Calculated properties

We ran r²SCAN on InScBa₂Se₅ [Cmc2₁] and found that its volume is 29.4 Å³ per atom.
We ran r2SCAN+rVV10 on the (310) SnSrNa₂Se₄ surface [I4̄2m] (remark: may be polar) and found that its surface energy is 0.53 J/m².
We ran DD-RSH-CAM with spin-orbit coupling on Rb3Na2SiP3 [Cmce] and found that its calculated band gap is 2.29 eV.
We ran r²SCAN on MgSmBa₂N₃ [Pnma] and found that its formation energy is -0.87 eV per atom.